Calculated properties

Na2Si2O5 with an amorphous structure, one N2 molecule, at one cell's bottleneck, in a ring of 2 Na, 3 Si and 5 O atoms, centred 1.27 Å from the nearest atom of the undisturbed glass, closest contact N to Na 2.46 Å by r2SCAN+rVV10 (remark: a learned potential made the glass; bonds of the glass change; a lower path may be missing) => diffusion jump length λ 3.3 Å, maximum host-atom displacement between the endpoints of the migration step 0.8 Å, energy barrier for that single jump from its higher-energy side at coarser settings 0.32 eV, single-jump Ea from the more stable side (coarser settings) 0.56 eV
Y2Si2O7 with an amorphous structure, one Ne atom, at one cell's bottleneck, in a ring of 2 Y, 2 Si and 4 O atoms, centred 1.53 Å from the nearest atom of the undisturbed glass, closest contact Ne to O 2.32 Å by r2SCAN+rVV10 (remark: a learned potential made the glass; bonds of the glass change) => diffusion jump length λ 2.3 Å, maximum host-atom displacement between the endpoints of the migration step 1.4 Å, energy barrier for that single jump from its higher-energy side at coarser settings 0.36 eV, single-jump Ea from the more stable side (coarser settings) 1.00 eV
GeS2 with an amorphous structure, one HCl molecule, bottleneck of one cell, d(center–nearest atom) = 2.34 Å in the unperturbed host, guest–host d_min = 2.69 Å for H···S by r2SCAN+rVV10 (remark: a learned potential made the glass; for the intact gas, which may also react with the glass; the top is approximate, as no saddle converged) => diffusion jump length λ 3.5 Å, maximum host-atom displacement between the endpoints of the migration step 1.3 Å, energy barrier for that single jump from its higher-energy side at coarser settings 0.37 eV, single-jump Ea from the more stable side (coarser settings) 0.38 eV
Al2SiO5 with an amorphous structure, one Kr atom, at one cell's bottleneck, in a ring of 4 Al, 2 Si and 6 O atoms, centred 1.93 Å from the nearest atom of the undisturbed glass, closest contact Kr to O 2.62 Å by r2SCAN+rVV10 (remark: a learned potential made the glass; bonds of the glass change; one of the path's saddles is unconfirmed, so the barrier may be too low) => diffusion jump length λ 5.8 Å, maximum host-atom displacement between the endpoints of the migration step 0.4 Å, energy barrier for that single jump from its higher-energy side at coarser settings 1.93 eV, single-jump Ea from the more stable side (coarser settings) 1.98 eV